Sc2Se3 (R-3m), As replacing Se (6-fold site), 1 out of 21 / HSE06+D3(BJ) (remark: doubtful: it includes the strain energy of another functional's geometry) / ΔE_sub 2.26 eV
α-GeSe, Cu replacing Ge, 1 out of 16 / rVV10 / ΔE_sub 0.85 eV
Cd7S6Se (P1), Zn replacing Cd (site 4 of 7), 1 out of 14 / r²SCAN / ΔE_sub -0.21 eV
Pb4Sn2S3Te3 (P3m1), Ga replacing Sn (next to 3 S and 3 Te), 1 out of 6 / r²SCAN+rVV10 / ΔE_sub 0.57 eV
Ti3NbCo8 (Cm), Zr replacing Ti (next to 12 Co and 4 Ti), 1 out of 9 / PBEsol (remark: doubtful: it relaxed to a cell whose proportions differ from the given one's by over 8%) / ΔE_sub -0.03 eV
Sr5Mg (R32), La replacing Sr (next to 3 Mg and 9 Sr), 1 out of 20 / r²SCAN / ΔE_sub 0.44 eV
GeSb4Se7 (P-3m1), Br replacing Se (site 3 of 4), 1 out of 28 / MACE-MPA-0 (machine-learned potential) (remark: doubtful: it includes the strain energy of another functional's geometry) / ΔE_sub -0.41 eV
Cu2HgSnTe4 (I-42m), Ge replacing Te, 1 out of 16 / r²SCAN / ΔE_sub 1.47 eV
TiAlN2 (I-42d), Zn replacing Al, 1 out of 8 / PET-OMat-S (machine-learned potential) / ΔE_sub 1.45 eV
Ti4Mo2Si5 (C2/c), Ga replacing Si (next to 4 Mo, 2 Si and 4 Ti), 1 out of 20 / HSE06 / ΔE_sub 0.71 eV
Pt8Al2Si (P-1), Cu replacing Pt (10-fold site), 1 out of 24 / HSE06 / ΔE_sub 0.19 eV
SbTe (P-3m1), Fe replacing Sb (site 2 of 3), 1 out of 24 / PET-OMat-S (machine-learned potential) (remark: doubtful: it includes the strain energy of another functional's geometry) / ΔE_sub 0.79 eV